Task: estimate the r2SCAN+rVV10 result for a vacuum-separated HfO2 (111) slab containing 5 cation planes and constructed from the non-centrosymmetric orthorhombic structure (space group Pca2_1) (polar along c, each face carrying 3 HCl per 45 Å² surface cell) (remark: not checked against measurements; sensitive to the arrangement of H; the k-mesh can miss a band edge).
Answer: Eea relative to the bulk conduction-band edge (positively polarised face) 2.54 eV and bulk-referenced electron affinity (negative polarization face) 4.23 eV

Q: What does r2SCAN on HSE06 geometries give for a complex of carbon incorporated on the oxygen sublattice and boron incorporated on the silicon sublattice in quartz (O2Si) in P3221 (charge -1, spin 1, about C1 symmetry, nucleus: O with 1 B at 1.47 Å and 1 Si at 1.57 Å, 2.5 Å from the atom with the most spin) (remark: in a test radical the isotropic part was over 25% off the all-electron value)?
A: The ¹⁷O A_iso is -10.3 MHz and the A_dip(¹⁷O) (A∥ = A_iso + 2A_dip) is -2.32 MHz.

Task: estimate the B2GP-PLYP-D3(BJ)//ωB97X-D3(BJ) result for TiF4⁻ formation through loss of neutral CO in DEA to gaseous TiF4(CO) (remark: not checked against measurements).
Answer: 0 K thermochemical threshold energy -1.48 eV

Task: estimate the r2SCAN+rVV10 result for La substituting for Hf paired with an O vacancy at the 180° domain wall on (100) in polar orthorhombic (Pca2₁) HfO2 (with the tetragonal pattern reversed and the polar layers in register, charge +1, defect at (0, 0, 0) and (-0.25, -0.25, -0.25) of the non-polar parent's cell, 3-fold O site, one defect per 51 Å² of wall, wall moving with oxygen crossing the cation plane) (remark: not checked against measurements).
Answer: activation energy for motion of an equal area of pristine domain wall 0.097 eV

Q: What does optB88-vdW//r2SCAN+rVV10 give for the reaction O-H* + Ru(tmm)(CO)3 → O-Ru(CO)3(tmm·H)* (Ru(tmm)(CO)3 = tricarbonyl(trimethylenemethane)ruthenium) at a full inhibitor layer of (dimethylamino)trimethylsilane (bound by SiMe3(NMe2) + H* → SiC3H9* + C2H7N; 2.5 per nm²) on amorphous Si2N2O with 1.7 NH2, 3.4 OH and 3.4 NH per nm² (1.18 nm² cell) (remark: not checked against measurements; from a constrained structure, not a true saddle; its edge-sharing tetrahedra may be unusually reactive; one patch of a glass that a learned potential made; the slab has a lower form)?
A: The saddle-point energy relative to the isolated reactants is 3.25 eV, the Ea from the adsorbed state is 3.86 eV and the ΔE‡ shift of the TS level by the inhibitor (inhibited − uninhibited, best site on each) is 3.14 eV.

Q: What does PBEsol ΔSCF on r2SCAN+rVV10 geometries give for an Al atom (bonded to 3 N of the surface) of reacted AlMe2Cl (split into Al (on N), 2 × CH3 (on Si) and Cl (on Si)) on beta-Si3N4 (0001) (clean surface) (adsorbed at a surface density of 0.67 × 10¹⁴ per cm²) (remark: not checked against measurements; the surface is metastable, as it has a lower form; other products may be lower)?
A: The Al 2p3/2 core-level shift with respect to Al bound to 2 C and Cl in gaseous dimethylaluminum chloride is -0.14 eV.

Task: estimate the ωB97M-V//ωB97X-D3(BJ) result for gaseous FeCp (name: (cyclopentadienyl)iron) (remark: not checked against measurements).
Answer: anion VDE 0.90 eV

Q: What does r2SCAN give for an In atom (bonded to 6 O; 2.94 Å from the defect) at interstitial H (charge +1; as a hydroxyl; nearest metals Zn at 2.3 Å, Zn at 2.5 Å, In at 2.6 Å, Zn at 2.9 Å and In at 2.9 Å) in amorphous In-Zn oxide (In:Zn = 1:1) (remark: not checked against measurements; a learned potential made the glass; without the cell's charged background, about 0.2 eV higher per unit of positive charge; with the core hole its sign may differ)?
A: The initial-state contribution to the In 1s binding energy shift from the average over In atoms in the defect-free film is 0.14 eV and the In 1s binding energy shift in the initial-state approximation, relative to the same atom without the defect is 0.26 eV.